Crystal & Space group & System & Theory & Remark & Workfunction [eV] \\
\hline
Ca2Cu3O5 & Cmmm & (100) surface, 3.8 Å film & WC & doubtful & 4.72 \\
tetragonal Sc$_{3}$RhAu$_{2}$(1 0 1) & P4/mmm & 9.4 Å film & vdW-DF3-opt2 & - & 3.78 \\
Sc4Ru3Si & P4/mmm & (110) surface, 4.6 Å film & optB88-vdW & - & 4.51 \\
TiSn2S6 & - & Sc substituting for Ti in a sheet, 1 in 4 & TM & - & 6.86 \\
ScZr2Co & Pnma & (100) surface, 9.2 Å film & LDA & - & 3.73 \\
tetragonal Pt$_{4}$NiAg(1 1 0) & P4/mmm & 5.8 Å film & BEEF-vdW & - & 5.47 \\
Sc$_{3}$Ru$_{2}$Ir & - & (10-10)-oriented slab, about 8 Å thick ({211} on the underlying cubic axes), with Co for the outermost Ir & r²SCAN & doubtful & 3.54 \\
Rb$_{2}$NaMnF$_{6}$ & - & (100)-oriented slab, about 12 Å thick, with Br for the outermost F & AM05 & doubtful & 4.62 \\
tetragonal Sc$_{5}$CoGa$_{4}$(1 1 0) & P4/mmm & 6.8 Å film & r²SCAN & - & 4.00 \\
orthorhombic VNiGe(1 1 0) & Pnma & 9.3 Å film & GGA-PBEsol & - & 4.41 \\
rhombohedral K$_{5}$CuSb$_{2}$(10-10) & R-3m & 8.5 Å film & BLYP & - & 1.24 \\
tetragonal PdSn$_{4}$(1 0 1) & P4/nbm & 8.5 Å film & r²SCAN & - & 4.25 \\